Formula; Symmetry; Case; Theory; Remark; γ_surf [J m⁻²]
Al2Cu; P2_1/m; (010)-oriented surface, 7.0 Å film; BEEF-vdW; doubtful: it includes the strain energy of another functional's geometry; 1.07
WMnNi2; I4/mmm; (100) surface, 7.1 Å film; PBEsol; -; 2.88
Pd6Sn2Si; P-62m; (10-10) surface, 6.0 Å film; OFR2; doubtful: it includes the strain energy of another functional's geometry; 1.34
La2BiS; R-3m; (10-10)-oriented surface, 7.6 Å film; HSE06; doubtful: it includes the strain energy of another functional's geometry; 0.96
Fe3AlGe; R-3m; (10-11)-oriented surface, 8.4 Å film; PBEsol; -; 2.12
In2Ga2AsSb3; P3m1; (11-20) surface, 6.6 Å film; r2SCAN; -; 0.39
Pt2Au3; R-3m; (10-11) surface, 4.9 Å film; HSE06; doubtful: it includes the strain energy of another functional's geometry; 1.33
Hf4MoGe3; I4/mcm; (101)-oriented surface, 4.7 Å film; PBEsol; -; 1.97
PdNi2Sn4; C2/m; (001)-oriented surface, 10.1 Å film; HSE06; doubtful: it includes the strain energy of another functional's geometry; 1.03
ZnSb2; P2_1/c; (001)-oriented surface, 12.9 Å film; HSE06; -; 0.48
CaCoSb2; P4/nmm; (101)-oriented surface, 7.8 Å film; PBEsol; -; 0.70
YCuSi; P6_3/mmc; (11-20)-oriented surface, 10.2 Å film; MACE-MPA-0 (machine-learned potential); -; 1.50